Computed values

amorphous Si84Ba6B5La5 oxynitride with 22% N by r²SCAN+rVV10 (remark: a learned potential made the glass; this method failed its lab check; its conductivities tend to be low) => Allen-Feldman thermal conductivity at 100 K 0.368 W/mK, Allen-Feldman thermal conductivity at 150 K 0.527 W/mK, Allen-Feldman thermal conductivity at 200 K 0.643 W/mK, Allen-Feldman thermal conductivity at 250 K 0.728 W/mK, Allen-Feldman thermal conductivity at 400 K 0.884 W/mK, Allen-Feldman thermal conductivity at 500 K 0.941 W/mK
La–O glass (40 at.% La and 60 at.% O), V_La, site average by r2SCAN meta-GGA (remark: the same calculation in HSE06 failed its lab check; a learned potential made the glass) => E(1-/2-) - E_VBM 1.41 eV, E(2-/3-) - E_VBM 0.41 eV, E(1-/3-) - E_VBM 0.91 eV